DFT results

Calculations on ordered In0.4Al0.6As [Cm] with revPBE yield a calculated width of the largest electronic gap close to EF of 0.669 eV and a calculated gap between the highest occupied and lowest unoccupied levels of 0.669 eV.
With DFT (PBEsol), we obtain for a neutral selenium vacancy (V(Se)) in K2Se [I4/mmm] (under +1.5% of biaxial strain in the (001) plane, 24-atom cell) a calculated width of the largest electronic gap close to EF of 1.401 eV and a calculated gap between the highest occupied and lowest unoccupied levels of 0.549 eV.
In experiments on unstrained Li2O (Fm-3m), the band gap is 8.0 eV (single crystal). With r2SCAN meta-GGA, we obtain for Li2O [R-3m] (under +1.6% of biaxial strain in the (111) plane) a calculated width of the largest electronic gap close to EF of 5.606 eV and a calculated gap between the highest occupied and lowest unoccupied levels of 5.606 eV.
With GFN1-xTB (tight binding), we obtain for ordered Ge0.625Si0.375 [R3m] a calculated width of the largest electronic gap close to EF of 0.306 eV and a calculated gap between the highest occupied and lowest unoccupied levels of 0.306 eV.
With DFT-LDA, we obtain for Sb substituting for Sn in SnSiO4 [Cmmm] (1 in 4) a calculated width of the largest electronic gap close to EF of 1.390 eV and a calculated gap between the highest occupied and lowest unoccupied levels of 0.000 eV.
In experiments on HgS (α (cinnabar, hexagonal), P3121), the band gap is 2.0 eV. With HSEsol, we obtain for wurtzite HgS a calculated width of the largest electronic gap close to EF of 0.393 eV and a calculated gap between the highest occupied and lowest unoccupied levels of 0.393 eV.
With BLYP, we obtain for a neutral Y vacancy in ScInYGaN4 [P2/m] (32-atom cell) a calculated width of the largest electronic gap close to EF of 0.567 eV and a calculated gap between the highest occupied and lowest unoccupied levels of 0.000 eV.
With r2SCAN meta-GGA, we obtain for a neutral sulfur-on-selenium antisite (S(Se)) (site 1 of 3) in ordered MoS0.5Se1.5 [P3m1] (24-atom cell) a calculated width of the largest electronic gap close to EF of 0.800 eV and a calculated gap between the highest occupied and lowest unoccupied levels of 0.800 eV.
Calculations on In4AlGaP4As2 [P2] with HSE03 yield a calculated width of the largest electronic gap close to EF of 1.373 eV and a calculated gap between the highest occupied and lowest unoccupied levels of 1.373 eV.
Experimentally, undoped SiO2 (quartz, P3121) has a band gap of 9.0 eV (approximate). Calculations on N substituting for O in alpha-quartz SiO2 [P3221] (16.7% N) with DFT-LDA yield a calculated width of the largest electronic gap close to EF of 5.285 eV and a calculated gap between the highest occupied and lowest unoccupied levels of 0.250 eV.
With revPBE, we obtain for arsenic replacing sulfur (As(S)) in HfOS [P213] (1 in 8) a calculated width of the largest electronic gap close to EF of 1.817 eV and a calculated gap between the highest occupied and lowest unoccupied levels of 0.000 eV.
With DFT (PBE), we obtain for Ga5AlAs6 [P3m1] a calculated width of the largest electronic gap close to EF of 0.314 eV and a calculated gap between the highest occupied and lowest unoccupied levels of 0.314 eV.